hexagonal Sc2Se (P63/mmc, no. 194) by DFT-r2SCAN => mean Bader charge (Sc) 0.74 e, mean Bader charge (Se) -1.48 e
tetragonal Sn2Pd9Fe (P4/mmm, no. 123) by DFT-r2SCAN => plasma frequency 3.27 eV, rms Fermi velocity 3.71 ×10⁵ m/s, resistivity times mean free path 20.5 ×10⁻¹⁶ Ω m², lowest plasma frequency 3.09 eV, highest plasma frequency 3.36 eV, resistivity times mean free path along best axis 20.1 ×10⁻¹⁶ Ω m²
orthorhombic Al5ZnRh6 (Cmmm, no. 65) by DFT-r2SCAN => states at the Fermi level per eV per atom of its element (Rh 4d) 0.17, states at the Fermi level per eV per atom of its element (Zn 3d) 0.007, states at the Fermi level per eV per atom of its element (Al 3p) 0.088
Ti2NiIrCu2Ga2 (P-4m2) by DFT-r2SCAN => formation energy -0.5 eV per atom
tetragonal Ga3InAg4Sr2 (P-4m2, no. 115) by DFT-r2SCAN => colour CIELAB (L*) 88, colour CIELAB (a*) -3, colour CIELAB (b*) 7, colour CIELAB (C*) 8
tetragonal Ni2ErGe2 (I4/mmm, no. 139) by DFT-r2SCAN => mean Bader basin volume (Er) 15.6 Å³, mean Bader basin volume (Ni) 13.6 Å³, mean Bader basin volume (Ge) 17.6 Å³
double perovskite RuDySr2O6 by DFT-r2SCAN => Curie Weiss temperature without 4f moments -203 K
SbNH3F6 (C2/c) by r2SCAN+rVV10 => energy above hull 39 meV/atom, cohesive energy 3.65 eV/atom, density 3.66 g/cm³, formation energy with spin-orbit coupling -1.832 eV/atom
Ti2CoNi (P4/mmm) by DFT-r2SCAN => largest spin moment within a sphere 1.47 μB
trigonal MnLiNaCl6 (P312, no. 149) by r2SCAN+U shifted to the HSE06 gap => theoretical onset above band gap 0.17 eV, onset of direct absorption at 10 per μm 2.40 eV, direct absorption at 589 nm 0.00 per μm, efficiency of an ideal solar cell 0.5 μm thick by direct absorption 15.2 %
triclinic PaBr11 (P-1, no. 2) by r2SCAN+rVV10 => distance to the next valence band 0.01 eV
monoclinic Zn8Rh2Mg (C2/m, no. 12) by DFT-r2SCAN => permittivity at 633 nm (ε1) -6.9, permittivity at 633 nm (ε2) 18
orthorhombic Zn5Fe3 (Cmmm, no. 65) by DFT-r2SCAN => bulk modulus 126 GPa
rhombohedral Zn15Cu2Sr2 (R-3m, no. 166) by DFT-r2SCAN => width of hyperbolic range 0.00 eV, mean interband ε2 from 800 to 2500 nm 55
rhombohedral GaSiTe (R-3m, no. 166) by r2SCAN+rVV10 => electron mass (in the ab plane) 0.26 m_e, electron mass (along c) 0.29 m_e
orthorhombic AlPd2Ti3 (Cmmm, no. 65) by DFT-r2SCAN => formation energy -0.5 eV per atom
orthorhombic Au3PtCa (Cmcm, no. 63) by DFT-r2SCAN => theoretical band gap 0.0 eV
hexagonal AlNb4C2As (P-6m2, no. 187) by DFT-r2SCAN => reflectance (450 nm) 52 %, reflectance (550 nm) 49 %, reflectance (633 nm) 50 %, reflectance (650 nm) 50 %
orthorhombic Ga2Sr3N4 (Pnna, no. 52) by r2SCAN + SOC => valence spin splitting 0.00 meV, valence spin splitting coefficient α 0.00 eV Å, conduction spin splitting 0.00 meV, conduction spin splitting coefficient α 0.00 eV Å
rhombohedral NiHgF6 (R-3, no. 148) by r2SCAN+U shifted to the HSE06 gap => refractive index at long wavelengths 1.95, electronic permittivity 3.80, refractive index at 589 nm 2.07, birefringence at long wavelengths 0.035, birefringence at 589 nm 0.047, Abbe number 9.8
orthorhombic VNb2Ti2B6 (Cmmm, no. 65) by DFT-r2SCAN => interband ε2 (0.5 eV) 60, interband ε2 (0.75 eV) 47, interband ε2 (1 eV) 38, interband ε2 (1.25 eV) 33, interband ε2 (1.5 eV) 24, interband ε2 (2 eV) 18
Ti2PtCu2AuZn2 (P-4m2) by DFT-r2SCAN => colour CIELAB (L*) 75, colour CIELAB (a*) 1, colour CIELAB (b*) 8, colour CIELAB (C*) 8
tetragonal NbTl2Br4F2 (I4/mmm, no. 139) by r2SCAN+rVV10 => Neel temperature 6.4 K, mean field temperature 16 K, Curie Weiss temperature -30 K, magnon bandwidth 12 meV, fastest magnon speed 9.7 km/s
monoclinic NpTlGeSe3 (P21/m, no. 11) by r2SCAN+rVV10 => field gradient Vzz (Tl) 13.5 ×10²¹ V/m², field gradient's asymmetry (Tl) 0.53, field gradient Vzz (Ge) -4.84 ×10²¹ V/m², field gradient's asymmetry (Ge) 0.31, quadrupole coupling size (Ge) 23.0 MHz, highest NQR line (Ge) 3.80 MHz